First-principles data

* ordered In₀.₅Ga₀.₅As (C2), (100) slab, 8.4 Å slab: DFT-PBEsol (remark: doubtful: it includes the strain energy of another functional's geometry) surface energy 0.60 J/m2
* intermetallic TaW (Cmmm), (100) slab, 6.5 Å slab: MACE-MPA-0 (machine-learned potential) surface energy 3.36 J/m2
* Cl1 Cs1 I1 Tl1 (P4mm), (110) slab, 10.6 Å slab: DFT-PBE surface energy 0.07 J/m2
* Nb (Im-3m), (110) surface, 11.7 Å film: EAM (force field) surface energy 2.04 J/m2; vs observed: Nb (Im-3m): mean surface energy 2.1 J/m² (high temperature, printed temperature unit doubtful)
* SrZrO3 (Pnma), (001) surface, 11.5 Å film: DFT-PBE (remark: doubtful: it includes the strain energy of another functional's geometry) surface energy 1.17 J/m2
* indium aluminum gallium phosphide (InAlGa₂P₄) (Cm), (010) slab, 9.9 Å slab: PBE+D3(BJ) (remark: doubtful: it includes the strain energy of another functional's geometry) surface energy 0.87 J/m2
* FeB-type LaSi (Pnma), (010) surface, 8.0 Å film: DFT-PBE surface energy 0.86 J/m2
* Ba2 O1 S1 (P3m1), (11-20) slab, 6.9 Å slab: PET-OMAD-S (machine-learned potential) surface energy 0.24 J/m2